Computed values

Within DFT-r2SCAN, the (010) surface of Cs2NiPo2 (space group Immm) (4.2 Å film) (remark: doubtful: the gap is so narrow that the bands may be crossed or inverted) is found to have a calculated bandgap energy of 0.04 eV.
Within DFT-HSE06, a slab model of the (10-11) surface of ZrB2 (zirconium diboride) (thickness t ≈ 13 Å) is found to have a calculated bandgap energy of 0.00 eV.
Within DFT-PBEsol, a slab model of the (11-20) surface of Ru2Co2NiAl5 (slab thickness of about 8 Å, indexed in the ordered cell, Al atoms nearest the surface replaced with Cu) is found to have a calculated bandgap energy of 0.00 eV.
The (100) surface of ZrAu (space group P4/nmm) (12.3 Å film) was studied in DFT-PBEsol, where its calculated bandgap energy equals 0.00 eV.
Within CAM-B3LYP, AuCuIn2Te4 (space group C2) is found to have a calculated bandgap energy of 2.85 eV.
the Rh3Ga2Al2(0001) surface (space group R-3m) (slab thickness = 13.5 Å) was studied in DFT-HSE06, where its calculated bandgap energy equals 0.00 eV.
the SrZrPI(11-20) surface (space group R3m) (slab thickness = 4.0 Å) was studied in DFT-HSE06, where its calculated bandgap energy equals 0.28 eV.
Experiment gives bulk ZnTe (F-43m) a band gap of 2.26 eV (bulk). A (010)-oriented surface of ZnTe (zinc telluride) (space group Pmmn) (slab thickness = 19.8 Å) was studied in DFT-HSE06, where its calculated bandgap energy equals 2.26 eV.
Within vdW-DF-cx, the (10-10) surface of MgYNi2Si2 (space group P-3m1) (17.4 Å film) is found to have a calculated bandgap energy of 0.00 eV.
CuAlSeS (space group P-4) was studied in HSE12, where its calculated bandgap energy equals 3.16 eV.
Within DFT-r2SCAN, the InGeBr3(10-11) surface (space group R-3) (slab thickness = 12.2 Å) is found to have a calculated bandgap energy of 2.03 eV.
the MgCd2STe2(010) surface (space group Imm2) (slab thickness = 19.9 Å) was studied in DFT-HSE06, where its calculated bandgap energy equals 2.10 eV.
The (11-20) surface of RbLiRuF6 (space group P312) (10.6 Å film) was studied in HSEsol (remark: doubtful), where its calculated bandgap energy equals 1.79 eV.
Within DFT-PBEsol, the SrRuSn3(100) surface (space group I4mm) (slab thickness = 7.2 Å) is found to have a calculated bandgap energy of 0.00 eV.
Ti4AuZnC2 (space group P-6m2) was studied in DFT (LDA), where its calculated bandgap energy equals 0.00 eV.
The (001) surface of AgGaOS (space group P21/c) (11.6 Å film) was studied in DFT-HSE06, where its calculated bandgap energy equals 2.69 eV.
Within HISS, the ScHfIr2(110) surface (space group P4/mmm) (slab thickness = 8.8 Å) is found to have a calculated bandgap energy of 0.00 eV.
The (110) surface of Sc3HfCu2 (space group P4mm) (9.0 Å film) was studied in DFT-PBEsol, where its calculated bandgap energy equals 0.00 eV.
Within DFT-r2SCAN, the Nb2PdAl3(10-10) surface (space group P63/mmc) (slab thickness = 9.0 Å) is found to have a calculated bandgap energy of 0.00 eV.
Within DFT-HSE06, the SrCuIn3(100) surface (space group I4mm) (slab thickness = 4.5 Å) is found to have a calculated bandgap energy of 0.00 eV.
A two-dimensional crystal of SnTeS4 (space group Pmn21) (1-layer-thick film) was studied in rVV10, where its calculated bandgap energy equals 0.79 eV.
Within HSE12s, Zr3ScCo8Al4 (space group Pm-3m) is found to have a calculated bandgap energy of 0.00 eV.
Rb2GeF6 (space group P-3m1) was studied in HSE06@PBE, where its calculated bandgap energy equals 8.47 eV.
the ordered Hf0.25Zr0.5Ti0.25N(110) surface (space group P4mm) (slab thickness = 6.7 Å) was studied in DFT-r2SCAN, where its calculated bandgap energy equals 0.00 eV.
the Sc2AsSe(11-20) surface (space group R-3m) (slab thickness = 7.6 Å) was studied in DFT-PBEsol, where its calculated bandgap energy equals 0.00 eV.
A slab model of the (10-10) surface of Au5Al (~13 Å thick ({11-20} of the parent hexagonal lattice), outermost Au replaced by Ag) was studied in HISS, where its calculated bandgap energy equals 0.00 eV.
Ba4Zn2In (space group R-3m) was studied in DFT-HSE06, where its calculated bandgap energy equals 0.00 eV.
Within r²SCAN+D3(BJ), Sc4TeSe3Cl4 (space group Fmm2) is found to have a calculated bandgap energy of 1.29 eV.
Within DFT-HSE06, the (101) surface of NiGe4 (space group P4/nbm) (7.6 Å film) is found to have a calculated bandgap energy of 0.00 eV.
A two-dimensional crystal of ScHf3Te8 (space group C2/m) (2-layer slab) was studied in HSE06+D3(BJ), where its calculated bandgap energy equals 0.00 eV.
Within DFT-HSE06, Y3NiZn2Al3 (space group P-62m) is found to have a calculated bandgap energy of 0.00 eV.
Within DFT-HSE06, the (010) surface of AcCN2F (space group P21/m) (6.2 Å film) is found to have a calculated bandgap energy of 4.45 eV.